Computed values

Within r2SCAN, F trapped at a vacancy of Hf in HfB2 (P6/mmm) (remark: not checked against measurements) is found to have a log₁₀ cv for 50% F trapping at 100 °C (cv in vacancies per host atom) of -42.6, a log₁₀ cv for 50% F trapping at 400 °C (cv in vacancies per host atom) of -24.3 and a log₁₀ cv for 50% F trapping at 800 °C (cv in vacancies per host atom) of -15.8.
F trapped at a vacancy of N in Nb4N3 (I4/mmm) (the lowest of the inequivalent N sites) was studied in RPBE on rescaled r2SCAN geometries (remark: not checked against measurements; the lowest interstitial has a host atom off its site, which may take a high barrier to reach), where its log₁₀ cv for 50% F trapping at 100 °C (cv in vacancies per host atom) equals -11.3, its log₁₀ cv for 50% F trapping at 400 °C (cv in vacancies per host atom) equals -6.2 and its log₁₀ cv for 50% F trapping at 800 °C (cv in vacancies per host atom) equals -3.8.